DFT results

Task: estimate the optB88-vdW//r2SCAN+rVV10 result for benzoic acid adsorbed on a-Al$_{2}$O$_{3}$ with an OH site density of 7.2 sites/nm² (in-plane cell area 1.11 nm²) (remark: not checked against measurements; includes a surface proton's move; one patch of a glass that a learned potential made; the slab has a lower form).
Answer: molecular adsorption energy (negative if bound) -1.62 eV

Task: estimate the rev-vdW-DF2 result for the reaction CF3CCHC(CF3)O* → CF3CCHC(CF2)O* + F* on Al-terminated θ-CuAl2(001) (remark: this method missed its lab check; the surface itself rearranges).
Answer: activation energy from the adsorbed reactant 0.35 eV

Q: What does r2SCAN+rVV10 give for HBr bound to hydroxylated bixbyite-phase Y$_{2}$O$_{3}$(111), areal density of bridging OH 3.1/nm² (0.52 intact molecules per nm²) (remark: at best metastable, as a reacted form is lower in r2SCAN+rVV10)?
A: The d$_{min}$(Br_ads-Y_surf) is 3.33 Å and the largest change in d(Br–H) from the free to the adsorbed molecule is 0.010 Å.

Q: What does r2SCAN ΔSCF give for an O atom (neighbours Zn at 1.93 Å (which has 4 O), Zn at 1.98 Å (3 O), In at 2.18 Å (5 O), In at 2.44 Å (5 O); 2.83 Å from the defect) at an O vacancy holding two H (charge 0; as two H on metals; the missing O was bonded to 2 In and 1 Zn; nearest metals Zn at 1.9 Å, In at 2.0 Å, In at 2.1 Å, In at 3.1 Å and In at 3.4 Å) in amorphous oxide of In and Zn in the atomic ratio 1:1 (remark: not checked against measurements; a learned potential made the glass; includes a lasting rearrangement of the glass)?
A: The O 1s BE shift vs. mean O BE of the defect-free film is 0.09 eV.

Task: estimate the HSE06 on r2SCAN geometries result for an O atom (bonded to 1 In, 1 Ga and 2 Zn; 3.21 Å from the defect) at an O vacancy (charge +2; the missing O was bonded to 2 In, 1 Ga and 1 Zn; nearest metals Ga at 2.2 Å, In at 2.3 Å, In at 2.6 Å, Zn at 3.7 Å and Zn at 3.7 Å) in amorphous InGaZnO4 of low density (5.53 g/cm³) (remark: such values missed their lab check; a learned potential made the glass; includes a lasting rearrangement of the glass).
Answer: NQCC C_Q for ¹⁷O -3.98 MHz

Q: What does rev-vdW-DF2 give for the loss of one H atom from adsorbed CH$_{3}$CCCCH$_{3}$ to the Co/Si-terminated CoSi$_{2}$(110) surface, leaving CH$_{3}$CCCCH$_{2}$* and H* (remark: this method missed its lab check)?
A: The activation energy from the adsorbed reactant is 0.54 eV.

Task: estimate the ωB97X-D3(BJ) result for gaseous SiCl2(NH2) (name: amidodichlorosilicon).
Answer: net Hirshfeld charge on the Si atom 0.30 e, Hirshfeld (stockholder) charge of each Cl atom -0.13 e, Hirshfeld charge on the NH2 ligand -0.04 e, Hirshfeld spin on Si 0.65, Hirshfeld spin density on each chlorine atom 0.11 and Hirshfeld ρ$_{spin}$(NH2) 0.13

Q: What does optB88-vdW//rev-vdW-DF2 give for the ligand detachment step Ru(CH$_{3}$C(O)CHC(CH$_{2}$)O)(CH3COCHCOCH3)* → Ru(CH3COCHCOCH3)* + CH$_{3}$C(O)CHC(CH$_{2}$)O* on Ru(10$\bar{1}$5) (acac: acetylacetonate) (remark: this method puts whole depositions too far uphill)?
A: The reaction energy at infinite separation of the adsorbed species is -0.17 eV.

Q: What does r2SCAN+rVV10 give for one Au atom on free-standing monolayer 1T-PtSe2 with one Se vacancy in the upper face (where it lands from below) (remark: this method missed its lab check)?
A: The height above the mid-plane of the sheet is -3.05 Å.

Q: What does r2SCAN give for the (111) intrinsic stacking fault in a random fcc Ag$_{0.917}$Al$_{0.083}$ alloy (segregation-free) (remark: rough)?
A: The dilation normal to the fault plane is 0.02 Å.

Q: What does PBEsol give for ZrO$_{2}$ (Pca2₁) doped with Ti at 6.25% of the cation sublattice ((001) film, +2% biaxial strain, one Zr$_{30}$Ti$_{2}$O$_{64}$ SQS, lowest-barrier unconstrained switching path found, 32 f.u.) (remark: not checked against measurements; the path passes a structure below both polar states; its saddle is one of uniform reversal)?
A: The barrier height for polarization switching is 3.8 meV per formula unit.

Q: What does harmonic transition-state theory on RPBE//rev-vdW-DF2 give for the reaction ScCl* → Sc* + Cl* on Al/Sc-terminated Al3Sc(111) precovered with 12.1 N per nm² (slab cell with a surface area of 1.16 nm²) (remark: the surface itself rearranges; the layer rearranges into a higher form than its reference, and a lower one may exist; the layer rearranges into a lower form than its reference; the layer has a lower arrangement that the search missed; the barrier may be too high, as the path starts above the reactants' lowest state; may include a further rebuilding of the surface)?
A: The log10 of the backward rate constant in site⁻¹ s⁻¹ at 300 °C and unit coverages is 3.1.

Task: estimate the r2SCAN result for H bound to the Al vacancy in Ta$_{2}$AlC (P6$_{3}$/mmc, No. 194) (H coordinated by 3 Ta) (remark: not checked against measurements).
Answer: vacancy trapping energy of interstitial hydrogen neglecting zero-point energy (positive when trapping is favorable) 1.23 eV and E$_{bind}$(H_i–vacancy) incl. ZPE (attraction positive) 1.18 eV

Q: What does r2SCAN+rVV10//rev-vdW-DF2 give for adsorbed SiI$_{2}$N(C(CH$_{3}$)(NCH$_{3}$))(CH$_{3}$) on δ-Ni$_{2}$Si(100) (Ni termination, lattice parameters b < a < c) (remark: the same calculation in rev-vdW-DF2 missed its lab check; some starts fell apart, so it may be short-lived)?
A: The E$_{f}$ vs. CH$_{4}$(g), NH$_{3}$(g), SiH$_{4}$(g), HI(g) and H$_{2}$(g) is -0.06 eV.

Task: estimate the ωB97M-V//ωB97X-D3(BJ) result for the gas-phase dissociation Fe(C4H6)(CO)2⁺ → Fe(C4H6)(CO)⁺ + CO (ligand: butadiene) (remark: not checked against measurements; a ground state's spin is unsure).
Answer: E$_{diss}$ at 0 K 0.75 eV

Task: estimate the B2GP-PLYP-D3(BJ)//ωB97X-D3(BJ) result for the gas-phase dissociative ionization e⁻ + ZrCpF → ZrCp⁺ + F + 2 e⁻ (remark: not checked against measurements).
Answer: E$_{th}$ (thermochemical, 0 K) 12.36 eV

Task: estimate the HSE06 result for a N–H defect pair (N$_{\mathrm{i}}$–H$_{\mathrm{i}}$) in monoclinic hafnia (P2$_{1}$/c, No. 14) (charge -1, spin 1/2, about C1 symmetry, nucleus: O with 1 N at 2.06 Å, 3 Hf at 2.09 to 2.15 Å and 1 H at 2.26 Å, 2.06 Å from the atom with the most spin) (remark: this charge is never the stable one).
Answer: N$_{p}$↑ − N$_{p}$↓ in the atom's PAW sphere 0.296 electrons

Q: What does HSE06 on r2SCAN geometries give for SiGe (space group F-43m) doped with 3.7×10²⁰ cm⁻³ Bi occupying 1.56% of the Si sublattice (ordered alloy phase, periodic dopants in the neutral charge state, undoped r2SCAN lattice vectors, spin-orbit effects omitted) (remark: this method missed its lab check)?
A: The m*$_{opt}$ (undoped host, rigid bands, same electron concentration) is 0.326 m_e and the rigid-band unscreened plasma energy of the pristine host at equal electron density is 1.25 eV.

Q: What does r2SCAN+rVV10 give for the reaction Si-C + HF → Si-F + H-C of one molecule with one Si-C bond in hydrogenated amorphous silicon carbon nitride (SiCN:H) with 39 at.% H (model composition Si$_{36}$N$_{22}$C$_{28}$H$_{54}$) (at a representative 1.85 Å Si–C bond, attacked Si coordinated by 1 H, 1 N and 2 C, leaving C by 1 H and 3 Si at 106°, 110° and 116° to the bond) (remark: this method missed its lab check on reaction energies; the glass is a bond-switching model)?
A: The energy of reaction from the separated gas molecule and glass, negative when energetically favored is 0.14 eV.

Task: estimate the r2SCAN with HSE06 band edges result for Sc-site Zr (Zr$_{\mathrm{Sc}}$) in cubic scandia (site 8a, first shell 6 × O at 2.12 Å on average, μ$_{i}$ = μ$_{i}$(elemental)) (remark: not checked against measurements).
Answer: defect formation energy with E$_{F}$ halfway between the VBM and CBM -0.22 eV and lowest-formation-energy charge state at midgap 1 e

Q: What does B3LYP-D4/C-PCM with no outer waters give for Au(H$_{2}$O)$_{2}$⁺ (aq) (linear, spin multiplicity 1)?
A: The Au–O(H2O) bond length is 2.071 Å.

Q: What does r2SCAN give for an In atom (with a share of the trapped electrons; neighbours O at 2.15, 2.19, 2.41, 2.41 and 2.47 Å; nearest metal In at 2.86 Å; 1.87 Å from the defect) at an O vacancy (charge 0; the missing O was bonded to 3 In and 1 Ga; nearest metals In at 1.5 Å, In at 1.9 Å, Ga at 2.4 Å, In at 2.8 Å and Zn at 3.2 Å) in amorphous multicomponent oxide with In, Ga and Zn cations in a mole ratio of 2:1:1 (remark: such values missed their lab check, which had only other elements; a learned potential made the glass; includes a lasting rearrangement of the glass)?
A: The ¹¹⁵In C_Q is -344 MHz and the EFG asymmetry parameter η is 0.43.

Task: estimate the r2SCAN result for Ni on Al's site at the top of the slip by [001] on (110) in RuAl (Pm-3m) (remark: this method probably overstates the magnetism).
Answer: μ(Ni) at the nearest site to the fault plane 0.91 μB and μ(Ni) far from the fault 0.02 μB

Q: What does rev-vdW-DF2//r2SCAN+rVV10 give for the etch step (*Si)2(*SiH)SiF + HF(g) + H2O(g) → (*Si)2SiF2 + *SiH2 + H2O(g) (HF breaking the Si-Si dimer bond, with H2O as the proton's relay; doped with P; P in place of a subsurface Si, two bonds from the site) on H/Si(100)-(2×1) with H-Si-Si-H dimers (A$_{cell}$ = 1.18 nm²) (remark: not checked against measurements; a state is metallic, and so sensitive to the k-mesh; for very heavy doping, and the dopant's effect is uncertain by about 0.1 eV)?
A: The relative energy of the separated products (separated reactants = 0) is -1.25 eV, the adsorbed product complex energy with respect to the isolated reactants is -1.44 eV and the desorption energy of the gas-phase product is 0.19 eV.